First-principles data

When the wet-etch step in which aqueous HF2⁻ breaks the Si-N bond of the SiBN cluster model Si(NH2)3-NHBH2 (with 3 extra explicit water molecules and 1 M etchant, via an associative route) is calculated with LC-ωPBE-D3(BJ)/SMD//B3LYP-D4 (remark: this method missed its lab check; probably overstates the barrier, as another protonated group would leave first; a lower path may exist; ωB97M-V's Si-N barriers are far below those from measured etch rates), the Gibbs free energy barrier at 25 °C (largest rise from the reactants or any preceding minimum) is 94.7 kJ/mol and the base-10 logarithm of the per-bond Eyring rate in s⁻¹ at 25 °C and an etchant concentration of 1 mol L⁻¹ is -3.8.

When hydrolysis of the Ge–Si bond in the SiGe cluster model Ge(SiH3)3-SiH3 by H2O in aqueous solution (+3 explicit H2O, pure H2O, direct, no adduct, not the lowest path found) is calculated with r2SCAN-D4/SMD//B3LYP-D4 (remark: this method missed its lab check; ωB97M-V's barriers for Ge and SiGe are far above those from measured etch rates), the Gibbs free energy barrier at 25 °C (largest rise from the reactants or any preceding minimum) is 223.9 kJ/mol.